Computed values

Pb2Ge2S3Te3 (No. 8)
functional: optB88-vdW
theoretical bandgap energy: 0.00 eV